DFT results

AgIn5Y3 (P-62m) by r2SCAN meta-GGA → average QTAIM charge of Y 1.56 e, average QTAIM charge of Ag -0.93 e, average QTAIM charge of In -0.75 e
Tl2CeU2S6 (C2/m) by r2SCAN+rVV10 → calculated band-gap energy 0.00 eV